At the r2SCAN level, (111) cleavage with Ir replacing Cu atoms at the fracture plane in Cu (copper) [#225] (iridium sheet concentration 4.52/nm², equivalent to 1 in every 4 primitive planar cells, neutral supercell, split at an interlayer distance of 2.06 Å) (remark: not checked against measurements) shows a relaxed cleavage energy (sum over both faces) of 3.34 J m⁻².